- baddeleyite-type hafnia, W–Ba complex (W_Hf–Ba_Hf), charge +1, spin 1/2, about C1 symmetry, nucleus: Hf with 7 O at 1.97 to 2.62 Å, 2.25 Å from the atom with the most spin: hybrid DFT (HSE06) (remark: a lower, rearranged state exists; the isotropic part lacks core polarization) smallest-magnitude principal value of the ¹⁷⁷Hf hyperfine tensor -22.3 MHz, hafnium-177 hyperfine interaction tensor eigenvalue with the middle absolute value -23.4 MHz, ¹⁷⁷Hf principal hyperfine coupling constant (largest in magnitude) -24.4 MHz